Calculated properties

Task: estimate the WC result for YSn3 intermetallic [Fm-3m].
Answer: DOS within ~0.2 eV of EF 0.709 states/eV per atom and Fermi velocity averaged over the Fermi surface 6.121 10⁵ m/s

Task: estimate the r2SCAN meta-GGA result for lanthanum iron scandium oxide (La2FeScO6) [P4/mmm].
Answer: DOS within ~0.2 eV of EF 0.187 states/eV per atom and spin polarization P close to the Fermi level 0.84 %

Task: estimate the r2SCAN meta-GGA result for rubidium gallium copper nitride (RbGaCuN2) [P-4m2] (uniaxial strain ε = +3% along [001]).
Answer: DOS within ~0.2 eV of EF 0.773 states/eV per atom

Q: What does DFT (PBEsol) give for PdAg2Sn intermetallic [Fm-3m]?
A: The DOS within ~0.2 eV of EF is 0.348 states/eV per atom and the Fermi velocity averaged over the Fermi surface is 9.351 10⁵ m/s.

Task: estimate the DFT (PBE) result for Heusler AlRu2Ti.
Answer: DOS within ~0.2 eV of EF 0.906 states/eV per atom and Fermi velocity averaged over the Fermi surface 3.279 10⁵ m/s

Q: What does AM05 give for palladium?
A: The DOS within ~0.2 eV of EF is 2.117 states/eV per atom, the Fermi velocity averaged over the Fermi surface is 2.959 10⁵ m/s, the Voigt–Reuss–Hill shear modulus is 53.73 GPa, the VRH Young's modulus is 148.0 GPa, the elastic stiffness coefficient c11 is 244.1 GPa and the elastic stiffness coefficient c12 is 180.8 GPa.
As measured, it has a shear modulus of 43.6 GPa (fcc), a Young's modulus of 117 GPa (99.5% purity), a C11 of 226.2 GPa (280 K) and a C12 of 176 GPa (cubic, single crystal).

Q: What does DFT (PBE) give for tantalum tungsten carbide (TaWC2) [P4/mmm] ((001) biaxial strain, ε = +0.75%)?
A: The DOS within ~0.2 eV of EF is 0.402 states/eV per atom and the Fermi velocity averaged over the Fermi surface is 8.269 10⁵ m/s.

Task: estimate the DFT (PBE) result for perovskite europium titanate [Pm-3m] (under 12 GPa pressure) (remark: doubtful).
Answer: DOS within ~0.2 eV of EF 0.224 states/eV per atom and spin polarization P close to the Fermi level 65.56 %

Q: What does DFT (PBEsol) give for titanium nickel germanide (TiNiGe2) [Pmn21] ((001) biaxial strain, ε = -0.75%)?
A: The DOS within ~0.2 eV of EF is 0.420 states/eV per atom, the strain energy is 1.398 meV per atom and the avg. in-plane stress (+ = tension) is -2.000 GPa.

Task: estimate the PW91 result for a sheet of NbMoS4 (+1.5% uniaxial strain in its plane, at right angles to a shortest lattice vector).
Answer: DOS within ~0.2 eV of EF 0.478 states/eV per atom

Q: What does r2SCAN meta-GGA give for ZrTiSi4 [F222]?
A: The DOS within ~0.2 eV of EF is 0.334 states/eV per atom.

Q: What does r2SCAN meta-GGA give for hexagonal close-packed rhenium ((11-20) biaxial strain, ε = +3%)?
A: The DOS within ~0.2 eV of EF is 0.796 states/eV per atom, the strain energy is 55.33 meV per atom and the avg. in-plane stress (+ = tension) is 19.16 GPa.

Q: What does DFT-LDA give for platinum palladium silicide (PtPdSi) [F-43m] ((001) biaxial strain, ε = +1.5%)?
A: The DOS within ~0.2 eV of EF is 0.410 states/eV per atom and the Fermi velocity averaged over the Fermi surface is 7.163 10⁵ m/s.

Task: estimate the DFT (PBE) result for C2NbSi [P-4m2].
Answer: DOS within ~0.2 eV of EF 0.665 states/eV per atom, Fermi velocity averaged over the Fermi surface 3.416 10⁵ m/s, direction-averaged ωp 4.549 eV, basal-plane Drude plasma energy ħω_p 4.895 eV, Drude plasma energy ħω_p along the c axis 3.762 eV and directionally averaged resistivity–mean free path product 10.02 10⁻¹⁶ Ω m²

Task: estimate the revPBE result for ruthenium aluminide [P4/mmm] (at the lattice parameters of RuNi).
Answer: DOS within ~0.2 eV of EF 1.010 states/eV per atom and Fermi velocity averaged over the Fermi surface 5.015 10⁵ m/s

Q: What does LAK give for titanium bismuth iron oxide (TiBiFe2O6) [R3]?
A: The DOS within ~0.2 eV of EF is 0.710 states/eV per atom and the maximum site-projected spin moment is 3.853 Bohr magnetons.

Q: What does DFT (PBEsol) give for CGeSnTa [P3m1]?
A: The DOS within ~0.2 eV of EF is 0.640 states/eV per atom.

Task: estimate the revPBE result for zirconium hafnium carbide (ZrHf2C3) [P-3m1] (at the lattice parameters of ZrTa2C3).
Answer: DOS within ~0.2 eV of EF 0.136 states/eV per atom

Task: estimate the DFT (PBE) result for Cu3Au-type InPt3 (remark: doubtful).
Answer: DOS within ~0.2 eV of EF 0.778 states/eV per atom and Fermi velocity averaged over the Fermi surface 3.846 10⁵ m/s

Q: What does DFT (PBEsol) give for rock-salt InAs [Fm-3m] (+0.8% biaxial strain in the (111) plane)?
A: The DOS within ~0.2 eV of EF is 0.561 states/eV per atom, the Fermi velocity averaged over the Fermi surface is 8.485 10⁵ m/s, the strain energy is 0.882 meV per atom and the avg. in-plane stress (+ = tension) is 0.729 GPa.

Task: estimate the PW91 result for MnFePd3Ni3 intermetallic [Amm2].
Answer: DOS within ~0.2 eV of EF 0.670 states/eV per atom, spin polarization P close to the Fermi level -44.86 % and maximum site-projected spin moment 3.499 Bohr magnetons

Q: What does vdW-DF2 give for AgCo intermetallic [R-3m] (at the lattice parameters of RhCo)?
A: The DOS within ~0.2 eV of EF is 1.056 states/eV per atom, the Fermi velocity averaged over the Fermi surface is 3.343 10⁵ m/s, the spin polarization P close to the Fermi level is -74.11 % and the maximum site-projected spin moment is 1.607 Bohr magnetons.

Task: estimate the DFT-LDA result for Ir2Se3Te [P3m1].
Answer: DOS within ~0.2 eV of EF 0.727 states/eV per atom

Q: What does WC give for CrVBi2 intermetallic [P-3m1]?
A: The DOS within ~0.2 eV of EF is 0.790 states/eV per atom, the spin polarization P close to the Fermi level is 63.50 % and the maximum site-projected spin moment is 3.451 Bohr magnetons.